HSE06 run on wurtzite ZnO (P63mc), Cu on Zn's site next to Na on Zn's site, charge -1, spin 1/2, about Cs symmetry, nucleus: Zn with 4 O at 1.92 to 1.98 Å, 3.2 Å from the atom with the most spin, mean of 2 alike (remark: the isotropic part lacks core polarization) finished: a_iso(⁶⁷Zn) = -2.40 MHz, axial component (A∥ − A_iso)/2 of the ⁶⁷Zn hyperfine tensor = -0.30 MHz